Task: estimate the PET-OMAD-S (machine-learned potential) result for MgAg2Sn (P4/mmm).
Answer: elastic constant C44 22.29 GPa, Poisson's ratio (Hill average) 0.354, longitudinal speed of sound in a polycrystal 3.603 km/s, transverse speed of sound in a polycrystal 1.714 km/s and elastic Debye temperature 215.5 K

Task: estimate the DFT-LDA result for NbCo4Pt (F-43m).
Answer: calculated band gap 0.0 eV

Task: estimate the r2SCAN+D3(BJ) result for C2Br6Zn (P2_1/c, No. 14) (at 2 GPa).
Answer: mean electron mass 0.93 electron masses

Q: What does HSE06 hybrid DFT give for IrMn (P4/mmm) (+1.2% shear strain between [110] and [001]) (remark: doubtful: the result may have an error that comes from the set-up or the analysis)?
A: The largest spin moment on one atom is 4.214 μB.

Task: estimate the PET-OMat-S (machine-learned potential) result for Lu5BiSe4 (Immm, No. 71).
Answer: lowest optical phonon at the zone centre (negative if imaginary) 24.26 cm⁻¹

Task: estimate the PBEsol+D3 result for In2BiAs (P-4m2).
Answer: elastic constant C44 21.29 GPa, Poisson's ratio (Hill average) 0.340, longitudinal speed of sound in a polycrystal 3.261 km/s, transverse speed of sound in a polycrystal 1.606 km/s and elastic Debye temperature 169.3 K

Q: What does LDA (VWN) give for Gd2BiO2 (I4/mmm)?
A: The density of states within about 0.2 eV of the Fermi level is 0.146 states/eV per atom, the spin polarisation near the Fermi level is -13.22 % and the largest spin moment on one atom is 6.864 μB.

Q: What does PET-OMAD-S (machine-learned potential) give for 2H-LiTaS2 (P63/mmc) (-0.5% uniaxial strain along [1-100])?
A: The energy relative to the unstrained cell is 0.219 meV/atom and the uniaxial stress, positive in tension is -0.872 GPa.

Q: What does PET-OMAD-S (machine-learned potential) give for Lu3Ru2Al (P4/mmm) (-2.4% biaxial strain in the (001) plane)?
A: The volume is 19 Å³ per atom.

Q: What does GGA-PBEsol give for Cd2SbPO6 (Cmcm, No. 63) (on the lattice of Mg2SbPO6) (remark: doubtful)?
A: The hole mass (harmonic mean over directions) is 1.910 m_e.

Task: estimate the GGA-PBEsol result for RhNi2Cu2Al5 (P4mm, No. 99) (-1% biaxial strain in the (001) plane).
Answer: volume 12 Å³ per atom

Q: What does r2SCAN meta-GGA give for HfTa2VO8 (C222, No. 21) (at 6 GPa)?
A: The lattice constant a is 5.567 Å, the lattice constant b is 9.743 Å, the lattice constant c is 5.573 Å, the density is 7.902 g/cm³, the mean distance to the nearest neighbour is 1.986 Å and the shortest distance from O to its first shell of neighbours is 1.957 Å.